DFT results

crystal, case, functional, net spin on the atom (in its Voronoi cell) [electrons], net s spin on the atom (in its PAW sphere) [electrons], net p spin on the atom (in its PAW sphere) [electrons], net d spin on the atom (in its PAW sphere) [electrons]
c-silicon, "Ruᵢ center, charge -1, spin 1/2, about D2d symmetry, nucleus: Si with 4 Si at 2.31 to 2.35 Å, 4.75 Å from the atom with the most spin, mean of 4 alike", HSE06, -0.001, -0.001, -0.001, 0.001